Task: estimate the DFT-HSE06 result for H_i at the SiO$_{2}$/Al$_{0.25}$Ga$_{0.75}$N interface for both polarities of Al$_{0.25}$Ga$_{0.75}$N (2.4 Å into the amorphous SiO2 from interface 1, the metal face, (0001), of Al0.25Ga0.75N against SiO2, bonded to 1 O at charge +1, bonded to 1 Al + 1 Si at charge -1) (remark: one site in one model).
Answer: spin-only total magnetic moment of the supercell, charge state +1 0.00 μB, nearest-neighbor distance of the H atom, to O, charge state +1 0.966 Å and Q(H) from IAO analysis, charge state +1 0.43 e

Q: What does DFT-HSE06 give for O_i point defect near the interface of a-HfO$_{2}$ on a-InGaZnO$_{4}$ (inside the amorphous HfO$_{2}$ film, 5.5 Å off interface 2, +2 state bonded to 2 hafnium and 1 oxygen, -2 state bonded to 3 hafnium) (remark: one site in one model; the defect moves or rebonds away from this site)?
A: The spin-only total magnetic moment of the supercell, charge state +2 is 0.00 μB, the shortest bond length of the O atom, to O, charge state +2 is 1.438 Å and the Q(O) from IAO analysis, charge state +2 is -0.46 e.